isolated neutral Pt–Pb atom pair, energies in the center-of-mass system, classical scattering by the repulsive branch of the lowest state identified by scalar-relativistic r²SCAN (remark: not checked against measurements) => diffusion cross section at 100 eV 6.10 Å², diffusion cross section at 300 eV 4.09 Å², diffusion cross section at 1000 eV 2.41 Å², diffusion cross section at 3000 eV 1.39 Å²
Al-containing symmetric tilt CSL boundary Σ13 (510)[001] in fcc-Cu, Cu-site substitution, solute areal density 1.02 nm⁻² by LAK + Landauer transport (remark: the same calculation in r2SCAN missed its lab check on pure metals' clean boundaries; may not be converged) => change in specific resistance relative to the clean grain boundary 0.006 fΩ m², Sharvin-corrected specific resistance 0.121 fΩ m², electron reflection coefficient R (mean) 12.0 %, ballistic Landauer conductance per unit area 0.9909 ×10¹⁵ S/m²
gaseous Cu(acac)(CO), name: (acetylacetonato)(carbonyl)copper by ωB97M-V without VV10//ωB97X-D3(BJ) (remark: not checked against measurements) => α_iso (static, electronic) 16.3 Å^3
Sn on W's site beside a vacancy of S in free-standing monolayer 2H-WS2 by HSE06 hybrid DFT (remark: a charge is only barely stable; such values missed their lab check) => (−1/−2) defect level above the top of the valence band 2.28 eV, (−1/−2) defect level below the bottom of the conduction band 0.08 eV, absolute (-1/-2) transition level (vacuum level = 0) -3.83 eV
Σ11 (113)[1-10] symmetric tilt grain boundary in fluorite NiSi2 by r²SCAN + Landauer transport (remark: this method missed its lab check on pure metals' clean boundaries) => Sharvin-corrected specific resistance 3.02 fΩ m², electron reflection coefficient R (mean) 62.0 %, ballistic Landauer conductance per unit area 0.2053 ×10¹⁵ S/m²
diamond cubic Si [Fd-3m], Ge on Si's site next to a vacancy of Si, charge -1, spin 3/2, about C3v symmetry, nucleus: Si with 4 Si at 2.36 to 2.37 Å, 3.94 Å from the atom with the most spin, mean of 3 alike by PBEsol on HSE06 geometries (remark: the ground state is unsure) => spin density integrated over the atom's Voronoi cell 0.033 electrons
gaseous Hf(NH2)3(NMe2)⁺, doublet, cation of: triamido(dimethylamido)hafnium by ωB97X-D3(BJ) => zero-point energy 4.204 eV
the gas-phase dissociative ionization e⁻ + W(NtBu)(NMe2)2 → W(NtBu)(NMe2)⁺ + NMe2 + 2 e⁻ by r²SCAN-D4//ωB97X-D3(BJ) (remark: not checked against measurements; a ground state's spin is unsure) => thermochemical threshold Eth(0 K) 9.89 eV